Simulation summary

compound; space group; system; method; result
orthorhombic Nb5Mo; Cmmm, no. 65; -; LDA; DOS within ~0.2 eV of EF 1.188 states/eV per atom
hexagonal Zr2S; P63/mmc, no. 194; -; HSE06; DOS within ~0.2 eV of EF 0.314 states/eV per atom
tetragonal AlLaCu; P4/nmm, no. 129; -; PBEsol; "DOS within ~0.2 eV of EF 0.651 states/eV per atom; Hill-averaged shear modulus GH 18.91 GPa; isotropic Young's modulus in the Voigt–Reuss–Hill (VRH) scheme 51.29 GPa; elastic stiffness coefficient c11 120.5 GPa; elastic stiffness coefficient c12 18.20 GPa; elastic stiffness coefficient c13 45.14 GPa"
tetragonal AlCoB; P4/nmm, no. 129; -; HSE06; DOS within ~0.2 eV of EF 0.268 states/eV per atom
tetragonal La2Ru2GeSi; P4mm, no. 99; 4 GPa; r²SCAN+SOC; DOS within ~0.2 eV of EF 0.731 states/eV per atom
trigonal TaTi2SiC4; P3m1, no. 156; -2.4% axial strain in the [0001] direction; revTPSS; DOS within ~0.2 eV of EF 0.257 states/eV per atom
orthorhombic HfTi3N4; Pmm2, no. 25; -; MS0; DOS within ~0.2 eV of EF 0.330 states/eV per atom
MoNi; P4/nmm; -; AM05; "DOS within ~0.2 eV of EF 1.208 states/eV per atom; mean Fermi speed 2.158 10⁵ m/s"